crystal & system & method & remark & thermodynamic threshold (T = 0 K) [eV] \\
\hline
AsH2⁻ + SiH3⁺ ion-pair channel of gas-phase AsH2(SiH3) under electron impact & - & PBE0-D3(BJ)//ωB97X-D3(BJ) & not checked against measurements & 9.78 \\
the gas-phase ion-pair formation e⁻ + AlMe2(NHMe) → AlMe(NHMe)⁺ + CH3⁻ + e⁻ & - & r2SCAN-D4//ωB97X-D3(BJ) & not checked against measurements & 9.86 \\
gas-phase ion-pair formation e⁻ + GeCl2(NMe3) → GeCl(NMe3)⁺ + Cl⁻ + e⁻ & - & r2SCAN-D4//ωB97X-D3(BJ) & not checked against measurements & 6.66 \\
F-atom loss on electron ionization of gaseous TiF4(CO) (products: TiF3(CO)⁺ + F + 2 e⁻) & - & PBE0-D3(BJ)//ωB97X-D3(BJ) & not checked against measurements & 13.57 \\
gas-phase ion-pair formation e⁻ + BMe2(SiCl3) → BMe(SiCl3)⁺ + CH3⁻ + e⁻ & - & r2SCAN-D4//ωB97X-D3(BJ) & not checked against measurements & 11.25 \\
gas-phase dissociative ionization e⁻ + c-C4H7F → C4H6F (SMILES F[C]1CCC1) + H⁺ + 2 e⁻ & parent molecule: fluorocyclobutane & PBE0-D3(BJ)//ωB97X-D3(BJ) & - & 17.66 \\
gas-phase dissociative ionization e⁻ + GeCpMe3 → GeMe3 + Cp⁺ + 2 e⁻ & - & r2SCAN-D4//ωB97X-D3(BJ) & not checked against measurements & 10.76 \\
process SbH(g) + e⁻ → Sb⁺(g) + H(g) + 2e⁻ & - & PBE0-D3(BJ)//ωB97X-D3(BJ) & not checked against measurements; an atom's spin-orbit lowering may be too small & 11.20 \\
the gas-phase dissociative electron attachment e⁻ + ScCl2(SMe) → ScCl(SMe) + Cl⁻ & - & ωB97M-V//ωB97X-D3(BJ) & not checked against measurements; unsure, as CCSD(T) disagrees & 1.65 \\
gas-phase dissociative electron attachment e⁻ + Ni(MeCp)F → NiF + MeCp⁻ & - & PBE0-D3(BJ)//ωB97X-D3(BJ) & not checked against measurements & 2.09 \\
gas-phase dissociative ionization e⁻ + Si(vinyl)Cl3 → SiCl3 + C2H3⁺ + 2 e⁻ & - & r2SCAN-D4//ωB97X-D3(BJ) & not checked against measurements & 12.69 \\
dissociative (e,2e) ionization of gas-phase Ru(CO)4(NH3) to CO⁺ and neutral Ru(CO)3(NH3) & - & ωB97M-V//ωB97X-D3(BJ) & not checked against measurements & 15.33 \\
gas-phase dissociative ionization e⁻ + Rh(EtCp)(C2H4)2 → Rh(C2H4)2 + EtCp⁺ + 2 e⁻ & - & ωB97M-V//ωB97X-D3(BJ) & not checked against measurements; a ground state's spin is unsure & 11.27 \\
gas-phase dissociative ionization e⁻ + MnMe → Mn + CH3⁺ + 2 e⁻ & - & CCSD(T)//ωB97X-D3(BJ) & not checked against measurements; a ground state's spin is unsure & 11.13 \\
gas-phase dissociative ionization e⁻ + Zn(CH2Ph)Cl → Zn(CH2Ph)⁺ + Cl + 2 e⁻ & - & r2SCAN-D4//ωB97X-D3(BJ) & not checked against measurements & 11.24 \\
the gas-phase dissociative electron attachment e⁻ + WO2(OH)2 → WO(OH)2⁻ + O & - & PBE0-D3(BJ)//ωB97X-D3(BJ) & not checked against measurements & 6.12 \\